Simulation summary

PET-OMAD-S (machine-learned potential) gives Al2CS (space group R3m, #160) (+0.5% strain applied along the [1-100] axis) an E(ε) − E(0) of 0.222 meV atom⁻¹ and a uniaxial stress (tension positive) of 0.930 GPa. DFT (PBEsol) gives Ni3Cu5 (space group Cm) (+0.75% biaxial strain in the (001) plane) an E(ε) − E(0) of 0.834 meV atom⁻¹ and a mean in-plane normal stress in the tension-positive convention of 1.816 GPa. DFT (PBEsol) gives Pb2HfSnO6 (space group Pmm2) (+2.4% biaxial strain in the (001) plane) an E(ε) − E(0) of 13.08 meV atom⁻¹ and a mean in-plane normal stress in the tension-positive convention of 6.369 GPa. SevenNet-l3i5 (machine-learned potential) gives Pd3GaBiS2 (space group R-3m, #166) (+3% biaxial strain parallel to (10-10), zero out-of-plane strain) an E(ε) − E(0) of 9.033 meV atom⁻¹ and a mean in-plane normal stress in the tension-positive convention of 2.252 GPa. PET-OMAD-S (machine-learned potential) gives MgScSe2I (space group I-4m2, #119) ([001]–[100] shear strain: +1.5%) an E(ε) − E(0) of 0.276 meV atom⁻¹ and a shear stress σ_s of 0.200 GPa. Stillinger-Weber (force field) predicts that CdZn3S4 (space group P3m1) (+2.4% uniaxial strain along [1-100]) has an E(ε) − E(0) of 3.712 meV atom⁻¹ and a uniaxial stress (tension positive) of 2.439 GPa. PBE+D3(BJ) gives SnSSe (space group Cm, #8) (+2% equibiaxial strain in (001)) an E(ε) − E(0) of 3.976 meV atom⁻¹ and a mean in-plane normal stress in the tension-positive convention of 1.296 GPa. DFT (PBEsol) gives PdNi3Sn4 (space group Pm, #6) (+3% equibiaxial strain in (100)) (remark: doubtful) an E(ε) − E(0) of 5.340 meV atom⁻¹.